Calculated properties

monoclinic AlB3PNAs2 in Cm by r2SCAN+SOC (remark: doubtful: the cell and its end members may not have kept one structure) → AlB3P2As2–AlB3N2As2 mixing energy (Cmm2 endmembers as reference) 64.85 meV/atom